First-principles data

harmonic transition-state theory on r²SCAN+rVV10//rev-vdW-DF2 predicts that the reaction Ru(CH2CHCHCH2)(PhEt)* + O* → Ru(CH2CHCHCH)(PhEt)* + OH* on Ru(10-15) (PhEt: ethylbenzene) (remark: the same calculation in rev-vdW-DF2 missed its lab check on barriers; a lower path, on which other bonds change too, may exist; a much lower path may exist; further bonds break past the saddle) has a 200 °C forward rate constant per site at unit coverages, log10(k/s⁻¹) of -9.2, a 300 °C forward rate constant per site at unit coverages, log10(k/s⁻¹) of -5.4, a 400 °C forward rate constant per site at unit coverages, log10(k/s⁻¹) of -2.8 and a log10 of the site-normalized backward rate constant in s⁻¹ at unit coverages, 300 °C of -17.2. harmonic transition-state theory on optB88-vdW//rev-vdW-DF2 predicts that CHCO* → CH* + CO* on Mo(321) (remark: the same calculation in rev-vdW-DF2 missed its lab check on barriers; the saddle has no imaginary mode on a rigid slab) has a log10 k_fwd (s⁻¹) at 200 °C of 5.6, a log10 k_fwd (s⁻¹) at 300 °C of 7.0, a log10 k_fwd (s⁻¹) at 400 °C of 8.0 and a log10 of the site-normalized backward rate constant in s⁻¹ at unit coverages, 300 °C of 5.0.